When an O atom (neighbours Ga at 1.86 Å (which has 4 O), Zn at 1.93 Å (4 O), Ga at 1.96 Å (5 O); 3.63 Å from the defect) at an O vacancy holding one H (charge -1; as H on metal; the missing O was bonded to 2 Ga and 1 Zn; nearest metals Ga at 1.2 Å, Ga at 1.7 Å, Zn at 2.7 Å, Ga at 3.5 Å and Zn at 3.6 Å) in amorphous Ga-Zn oxide (Ga:Zn = 1:1) is calculated with r2SCAN ΔSCF (remark: not checked against measurements; a learned potential made the glass; metals trap two of the electrons; without the cell's charged background, about 0.2 eV higher per unit of positive charge), the O 1s BE shift vs. mean O BE of the defect-free film is -0.01 eV.

We ran harmonic transition-state theory on r2SCAN+rVV10//rev-vdW-DF2 on SiH$_{3}$N(CH$_{3}$)$_{2}$* → N(CH$_{3}$)$_{2}$* + SiH$_{3}$* on silicon-terminated tetragonal MoSi$_{2}$(112) with 16.9 preadsorbed Si atoms/nm² (1.24 nm² cell) (remark: the same calculation in rev-vdW-DF2 missed its lab check on clean surfaces' barriers; the layer has a lower arrangement that the search missed; the surface itself rearranges; the layer rearranges into a lower form than its reference; may be too fast, as any rise to the separated fragments isn't counted) and found that its log10 of the reactive sticking probability at 300 °C is 0.0.

We ran ωB97M-V/SMD//B3LYP-D4 with 12 explicit outer waters on the water-solvated [Fe(C$_{5}$H$_{7}$O$_{2}$)(OH)(H$_{2}$O)$_{3}$] complex (octahedral, quintet, ligand bound by 2 carbonyl O; ligand, in any protonation state: acetylacetonate) and found that its total IAO charge of the explicit outer hydration shell is -0.10 e.

We ran RPBE on diffusion of the Si vacancy along the coincidence interface of tetragonal MoSi2(110) with bcc Ta(110) (matched at 3:7 surface cells, rotated by 24.7°, Ta strained by 1.4% and -3.1%) (remark: the same calculation in r2SCAN missed its lab check; an idealized interface) and found that its migration barrier in the easiest direction minus the bulk's, plus the segregation energy is 0.10 eV.